Computed values

Q: What does DFT (PBEsol) give for orthorhombic Al1 Ru1 Ti1 (Amm2)?
A: The E_f is -0.40 eV atom⁻¹.

Task: estimate the PET-OMat-S (machine-learned potential) result for FeSc2Si2 (P4/mbm).
Answer: E_f -0.69 eV atom⁻¹

Task: estimate the PET-MAD-S 1.6 (machine-learned potential) result for orthorhombic Cd5 Mg1 S6 (C222).
Answer: E_f -0.97 eV atom⁻¹

Q: What does AM05 give for rhombohedral Ag1 Cs3 K2 Sb2 (R-3m) (remark: doubtful: it includes the strain energy of another functional's geometry)?
A: The E_f is -0.47 eV atom⁻¹.

Q: What does LAK give for TlTiSe2 (C2/c) (remark: doubtful: it includes the strain energy of another functional's geometry)?
A: The E_f is -0.97 eV atom⁻¹.

Q: What does optPBE-vdW give for 1T-PdSe2?
A: The E_f is -0.27 eV atom⁻¹.

Q: What does DFT (r2SCAN) give for trigonal Cu5 Ni1 Ru2 (P3m1)?
A: The E_f is 0.16 eV atom⁻¹.

Q: What does hybrid DFT (HSE06) give for tetragonal In2 Rh1 (I4/mcm)?
A: The E_f is -0.51 eV atom⁻¹.

Q: What does DFT (PBEsol) give for monoclinic Ba1 O3 Sb1 (C2/m)?
A: The E_f is -2.16 eV atom⁻¹.

Q: What does DFT (r2SCAN) give for Pt5CuAl4 (P4/mmm)?
A: The E_f is -0.90 eV atom⁻¹.

Q: What does DFT (r2SCAN) give for Ti3VC2N2 (R-3m)?
A: The E_f is -1.42 eV atom⁻¹.

Q: What does DFT (PBEsol) give for orthorhombic Cu2 Si1 Y1 (Cmcm)?
A: The E_f is -0.49 eV atom⁻¹.

Q: What does DFT (r2SCAN) give for cubic Ag1 Ba1 Pt4 (F-43m)?
A: The E_f is -0.44 eV atom⁻¹.

Task: estimate the MACE-MPA-0 (machine-learned potential) result for orthorhombic Fe1 Mn1 Pd1 Pt1 (Imm2).
Answer: E_f -0.19 eV atom⁻¹

Task: estimate the DFT (r2SCAN) result for Co2NiIr2Al5 (P1) (P1 order) (remark: doubtful: a missing or small moment may come from starting with too little spin, or none).
Answer: E_f -0.75 eV atom⁻¹

Q: What does optB88-vdW give for monoclinic Ba2 Ir3 O8 (C2/m) (remark: doubtful: it includes the strain energy of another functional's geometry)?
A: The E_f is -1.81 eV atom⁻¹.